Computed values

Within GGA-PBEsol, HfO$_{2}$:Al,W (12.5 and 6.25 cat%, respectively) in the monoclinic P21/c phase (stress-free, Hf$_{26}$Al$_{4}$W$_{2}$O$_{64}$ SQS supercell, one configuration) (remark: not checked against measurements) is found to have an orientationally averaged ε$_{∞}$ of 4.96.
An O atom (bonded to 4 Zn; 3.12 Å from the defect) at an O vacancy holding one H (charge -1; as H on metal; the missing O was bonded to 4 Zn; nearest metals Zn at 1.8 Å, Zn at 1.8 Å, Zn at 2.0 Å, Zn at 2.2 Å and Ga at 3.1 Å) in amorphous gallium zinc oxide with an atomic Ga:Zn ratio of 1:2 was studied in HSE06 on r2SCAN geometries (remark: such values missed their lab check; a learned potential made the glass; it may ionize in a larger cell; metals trap two of the electrons, and in HSE06 such forms are almost never as stable as charge +1), where its ¹⁷O NMR quadrupolar coupling parameter C_Q equals 1.89 MHz.
Within ωB97M-V//r2SCAN+rVV10, the etch step (*N)2(*NH)Si(NH2) + HF(g) + HF(g) → (*N)(*NH)SiF(NH2) + *NH + HF(g) (HF breaking the Si-N back bond (to *N), with a second HF as the proton's relay) on β-Si$_{3}$N$_{4}$(0001) with 6.0 × 10^14 cm⁻² NH$_{2}$ and 6.0 × 10^14 cm⁻² NH (1.50 nm² supercell) (remark: not checked against measurements; a better way to the gas may need less) is found to have a ΔE$_{des}$ of the gaseous product of 0.33 eV.
Al-site Mo (MoAl) in alpha-Al$_{2}$O$_{3}$ (R$\bar{3}$c) (charge -1, spin 1, about C3 symmetry, nucleus: O with 3 Al at 1.80 to 2.00 Å and 1 Mo at 2.12 Å, 2.12 Å from the atom with the most spin, mean of 3 alike) was studied in r2SCAN on HSE06 geometries (remark: in a test radical the isotropic part was over 25% off the all-electron value), where its isotropic ¹⁷O hyperfine constant A$_{iso}$ equals -0.43 MHz and its anisotropic ¹⁷O hyperfine coupling constant b (A∥ = a + 2b) equals -1.68 MHz.
The gallium recoil atom in GaP (F$\bar{4}$3m) (struck atom bonded to 4 P, 17.2 eV transferred, single event, 144 atoms per cell, 0 K, initial momentum along [-1 -0.72 0.65], 11° off the direction to a bonded atom, P lying 2.3 Å downrange at a lateral offset of 0.5 Å) was studied in RPBE on r2SCAN geometries (remark: not checked against measurements), where its stored defect energy after relaxation equals 2.78 eV.
F trapped at a vacancy in Hf (P63/mmc) (F next to 3 Hf) was studied in r2SCAN+rVV10 on rescaled r2SCAN geometries (remark: not checked against measurements), where its binding energy E$_{b}$ between the vacancy and the F interstitial (zero-point vibrations omitted, positive if binding is favourable) equals 0.72 eV and its zero-point-corrected vacancy binding energy E$_{bind}$ of interstitial F (ZPE from r2SCAN, positive when binding is favorable) equals 0.71 eV.
Within r²SCAN, Hf-site Ca adjacent to an O vacancy defect (CaHf–VO) in m-HfO$_{2}$ (O site with 3 Hf ligands, mean bond length 2.08 Å, net spin moment 0 μB when the charge is 0 and 1 μB when it is -1, metastable geometry at charge -1) is found to have a mass-weighted atomic displacement between the relaxed 0 and -1 charge states of 3.45 amu^½ Å and a maximum atomic displacement between charge states 0 and -1 of 0.30 Å.
Mg-site Co (CoMg) in ZnMgSe$_{2}$ (P$\bar{4}$m2) (ordered alloy) was studied in DD-RSH-CAM, where its distance between Co and its nearest neighbor Se in the 0 charge state equals 2.51 Å and its displacement of Co from the lattice site in charge state 0 equals 0.01 Å.
Within RPBE, vacancy-mediated diffusion of substitutional Ag paired with a vacancy on the Al sublattice along the Σ3 (112)[1$\bar{1}$0] symmetric tilt boundary of CsCl-type IrAl (remark: not checked against measurements) is found to have a segregation energy relative to the same defect in bulk IrAl (negative = favourable) of -0.31 eV.
Within r²SCAN, Mg diffusing by the vacancy mechanism in Nb$_{4}$N$_{3}$ (I4/mmm) (on the Nb sublattice, in a pair with one Nb vacancy) (remark: not checked against measurements; activation energies built on it missed their lab check) is found to have a migration barrier within the (001) plane of 3.64 eV, an upper bound on the migration barrier for three-dimensional diffusion of 4.56 eV and a maximum saddle-point energy of the dopant-moving jumps, with the lowest dopant–vacancy pair as zero of 2.49 eV.
An O atom (bonded to 4 Zn at 1.96 to 2.16 Å) in amorphous indium zinc oxide with an atomic In:Zn ratio of 1:5 (quenched sample no. 4, free of defects) was studied in r2SCAN with semicore states (remark: such values missed their lab check; a learned potential made the glass), where its ¹⁷O NMR quadrupolar coupling parameter C_Q equals 2.27 MHz.
the W-decorated Σ3(111)/[1$\bar{1}$0] coherent twin GB in fcc-Ir (on Ir sites, solute coverage 1.3 atoms/nm²) was studied in PBEsol + Landauer transport (remark: the same calculation in r2SCAN missed its lab check on pure metals' clean boundaries; may not be converged), where its RA_doped − RA_clean equals 0.0687 fΩ m², its resistance-area product equals 0.165 fΩ m², its mean probability of electron backscattering at the interface equals 24.0 % and its ballistic Landauer conductance per unit area equals 1.455 ×10¹⁵ S/m².
Within RPBE + harmonic transition-state theory on rescaled r2SCAN geometries and vibrations, an excess nitrogen atom in a-W$_{36}$Si$_{14}$N$_{50}$ (mean across supercells, quantum tunneling not included) (remark: not checked against measurements; an unconverged hop may be higher; one hop may have a higher saddle; leaves out a cell with no converged saddle; exchange with the host's own atoms wasn't searched, and may be easier; for H in metallic glasses such barriers are mostly above the measured ones; a learned potential made the glass; may be off by several orders of magnitude) is found to have a common logarithm of the diffusion coefficient D (m² s⁻¹) at 25 °C of -60.1, a common logarithm of the diffusion coefficient D (m² s⁻¹) at 100 °C of -49.4 and a common logarithm of the diffusion coefficient D (m² s⁻¹) at 400 °C of -30.4.
B-site Gd (GdB) in BN (F$\bar{4}$3m) (Δμ$_{i}$ = 0 for all elements, relative to the elemental phases) was studied in HSE (remark: the guest's 4f shell is frozen; not checked against measurements), where its formation energy in the +1 charge state with the Fermi level at the valence band maximum equals 10.55 eV.
Within HSE06 on r2SCAN geometries, an O atom (of a hydroxyl; neighbours Ga at 1.96 Å (which has 5 O), Ga at 1.97 Å (5 O); H at 0.974 Å; 0.97 Å from the defect) at interstitial H (charge -1; as a hydroxyl; nearest metals Ga at 2.4 Å, Ga at 2.5 Å, Ga at 2.5 Å, Ga at 2.7 Å and Ga at 2.9 Å) in amorphous gallium zinc oxide with an atomic Ga:Zn ratio of 5:1 (remark: such values missed their lab check; a learned potential made the glass; metals trap two of the electrons; includes a lasting rearrangement of the glass) is found to have a ¹⁷O NMR quadrupolar coupling parameter C_Q of -6.43 MHz and an EFG asymmetry parameter η of 0.83.
Within r2SCAN ΔSCF on HSE06 geometries, an O atom (bonded to 1 H at 1.00 Å, 1 Al at 1.74 Å and 1 In at 2.13 Å; bonded to the added H; 2.1 Å into the amorphous InGa3Zn2O8 from the interface) at N on O's site with added H (charge +6; 1.6 Å into the amorphous InGa3Zn2O8 from the interface) in a stack of amorphous InGa$_{3}$Zn$_{2}$O$_{8}$ with an amorphous Al$_{2}$O$_{3}$ overlayer (remark: atoms' shifts narrowly missed their lab check; one small model of the interface; includes a wider rearrangement of the stack; an unsure alignment) is found to have an oxygen 1s binding energy minus its average over the interior of the amorphous InGa$_{3}$Zn$_{2}$O$_{8}$ lacking the defect of 1.85 eV.
Within HSE06 + transition-state theory with r2SCAN prefactors, H_i in a-In-Ga-Zn-O (In:Ga:Zn = 1:4:1) (simulation cell of 174 atoms, sample ID 6) (remark: a learned potential made the glass; the activation energy is too high, to judge by measurements) is found to have a base-10 logarithm of the defect diffusivity in cm²/s at 100 °C in the +1 charge state of -19.3, a base-10 logarithm of the defect diffusivity in cm²/s at 200 °C in the +1 charge state of -15.4, a base-10 logarithm of the defect diffusivity in cm²/s at 300 °C in the +1 charge state of -12.9 and a base-10 logarithm of the defect diffusivity in cm²/s at 400 °C in the +1 charge state of -11.1.
Within rev-vdW-DF2//r2SCAN+rVV10, SiMe3(NMe2) adsorbed on fluorinated bixbyite Y2O3(111), with 9.3 F per nm² (coverage 0.52 per nm², intact) (remark: not checked against measurements; one of several forms of this termination) is found to have an electronic adsorption energy ΔE$_{ads}$, exothermic negative of -0.81 eV.
Within LAK ΔSCF on r2SCAN geometries, an In atom (with a share of the trapped electrons; neighbours O at 2.16, 2.27, 2.27 and 2.36 Å; nearest metal In at 3.04 Å; 1.6 Å from the defect) at an O vacancy with one H 2.3 Å away (charge -1; as H on metal; the missing O was bonded to 2 In and 1 Zn; the metals nearest to the vacant site are In at 1.6 Å, In at 1.8 Å, Zn at 2.3 Å, Zn at 2.8 Å and Zn at 3.3 Å) in amorphous phase of In-Ga-Zn-O with 2:1:2 cation stoichiometry (remark: not checked against measurements; a learned potential made the glass; metals trap two of the electrons, and in HSE06 such forms are almost never as stable as charge +1; without the cell's charged background, about 0.2 eV higher per unit of positive charge) is found to have an In 3d XPS binding energy shift vs. the mean over In atoms in the defect-free film of -0.06 eV.
Within r2SCAN molecular dynamics, a recoiling C atom in SiC (P63mc) (4H polytype, on one of the polytype's inequivalent sites, bonded to 4 Si, 192-atom cell at 0 K, kicked about 3° off [10-10], 59° from pointing at a bonded neighbour, on a line that passes 0.7 Å from the Si atom 3.5 Å ahead, one trajectory after a recoil of 32.6 eV) is found to have a displacement of the primary knock-on atom from its lattice site at 24.41 fs of 3.41 Å, a displacement of the primary knock-on atom from its lattice site at 36.66 fs of 4.34 Å, a displacement of the primary knock-on atom from its lattice site at 53.38 fs of 4.45 Å, a displacement of the primary knock-on atom from its lattice site at 82.24 fs of 5.49 Å, a displacement of the primary knock-on atom from its lattice site at 120.58 fs of 5.97 Å and a displacement of the primary knock-on atom from its lattice site at 181.03 fs of 5.72 Å.
F interstitial near the Si$_{4}$O$_{5}$N$_{2}$–Si(001) interface (d = 0.6 Å from interface 2 into a-Si$_{4}$O$_{5}$N$_{2}$, bonding: 1 Si (q = +1), 1 Si (q = -1)) was studied in r²SCAN (remark: one site in one model; one charge is only metastable; includes a wider rearrangement of the stack; its rebonding leaves an atom further out short of a bond; the defect moves or rebonds away from this site; the same calculation in HSE06 missed its lab check), where its E$_{t}$ − E$_{v}$ (0/-1), Si equals 0.87 eV.
Within HSE06 ΔSCF, an O atom (bonded to 3 Zr at 2.12 to 2.26 Å; 4.5 Å from the defect's centre; 3.6 Å into the amorphous ZrO2 from the other interface) at an O vacancy (charge +2; 4.1 Å into the amorphous ZrO2 from the interface) in a stack of amorphous Al$_{2}$O$_{3}$ with an amorphous ZrO$_{2}$ overlayer (remark: atoms' shifts narrowly missed their lab check; one small model of the interface; includes a wider rearrangement of the stack) is found to have an oxygen 1s binding energy minus its average over the interior of the amorphous ZrO$_{2}$ lacking the defect of 0.07 eV.
Within harmonic transition-state theory on r2SCAN+rVV10//rev-vdW-DF2, Ti(N(CH$_{3}$)$_{2}$)4* → Ti(N(CH$_{3}$)$_{2}$)3* + N(CH$_{3}$)$_{2}$* on Si-terminated C54-TiSi$_{2}$(111) with 13.2 H nm⁻² preadsorbed (supercell area of 1.82 nm²) (remark: the same calculation in rev-vdW-DF2 missed its lab check on clean surfaces' barriers; the layer has a lower arrangement that the search missed; the surface itself rearranges; counts from the reactant's rearranged layer; the top may be too high, as its layer is in a higher form than the reactant's; the search may have missed a lower arrangement of the layer; may include a further rebuilding of the surface; any barrier to entering the layer is left out; may be too fast, as any rise to the separated fragments isn't counted) is found to have a decadic logarithm of the reactive sticking coefficient at 300 °C in the absence of blocking by the layer of -8.5.
the reaction SiH3SiH2* → SiH3* + SiH2* on Ni-terminated δ-Ni2Si(100) (axes b < a < c) precovered with 13.4 Si per nm² (supercell area of 1.05 nm²) was studied in optB88-vdW//rev-vdW-DF2 (remark: the same calculation in rev-vdW-DF2 missed its lab check on clean surfaces' barriers; the surface itself rearranges), where its energy barrier for the surface reaction from the adsorbed initial state equals 1.53 eV and its E$_{a}$,rev (from separately adsorbed products) equals 1.84 eV.